Simulation summary

Crystal; Case; Functional; Remark; Vertical trap level E_T − E_V(a-InGa3Zn2O8) for charge +1 → +2 [eV]; E_relax after vertical transition (+1 → +2) [eV]; Configuration-coordinate difference ΔQ between the +2 and +1 charge states [amu^½ Å]
an O vacancy near the interface of amorphous Al2O3 on amorphous InGa3Zn2O8; 0.4 Å into the amorphous Al2O3 from interface 2, at a site bonded to 2 Al + 1 Ga + 1 In; HSE; "one site in one model; one charge is only metastable; includes a wider rearrangement of the stack; not converged with the cell's size; a lower structure may be missing; this method missed its lab check; includes rebonding"; 1.43; 3.10; 22.3
V_O near the a-HfO2/a-InGa3Zn2O8 interface; distance to interface 1 = 4.1 Å, in a-InGa3Zn2O8, nearest neighbors 1 × Ga, 2 × In; HSE; "one site in one model; one charge is only metastable; the glass itself may hold the carrier; a nearby site is lower; a lower structure may be missing; this method missed its lab check; includes rebonding"; 1.98; 1.21; 5.3